Janus SnSSe [No. 156], two-dimensional crystal, 2 layers
functional: r²SCAN+rVV10
remark: doubtful
ionization potential: 6.66 eV

BiSbSTe₂ [No. 8]
functional: r2SCAN meta-GGA
mean electron mass: 0.15 electron masses

WMoAl10 [P312], Sn substituting for Al (site 5 of 5), 1 in 30
functional: PET-OMat-S (machine-learned potential)
substitution energy: 1.20 eV

SnZnSeTe (11-20) surface [No. 160], 8.1 Å film
functional: DFT (PBEsol)
surface energy: 0.15 J/m²

BaFe₂PAs (100) surface [No. 107], 3.8 Å film
functional: r2SCAN meta-GGA
remark: doubtful: it includes the strain energy of another functional's geometry
surface energy: 0.89 J/m²

NaGaSi2O6 [C2/c]
functional: DFT (PBEsol)
mean electron mass: 0.41 electron masses

PdRu₃ [No. 221]
functional: r²SCAN+rVV10
calculated band gap: 0.00 eV

Zr (001) surface [No. 225], 8.9 Å film
functional: DFT (PBEsol)
density of states within about 0.2 eV of the Fermi level: 1.798 states/eV per atom